TlBiSe2 (space group R-3m) by HSE06 → theoretical band gap 0.50 eV
Fe13Zn3 (space group No. 38) by r²SCAN → theoretical band gap 0.00 eV
CdIn4Sb4Se (space group No. 44) by HSE06+D3 → theoretical band gap 0.58 eV
RaInAlSe4 (space group No. 125) by HSE06 → theoretical band gap 2.73 eV
Tl2GeO3 (space group No. 36) by HSE06 → theoretical band gap 3.28 eV
BaGa2As2 (space group No. 14) by G0W0 with spin-orbit coupling → theoretical band gap 1.85 eV
Ba15MoP48 (space group P1) by r2SCANh → theoretical band gap 1.15 eV
CaTe2O5 (space group P21/c) by DD-r2SCANH with spin-orbit coupling → theoretical band gap 5.95 eV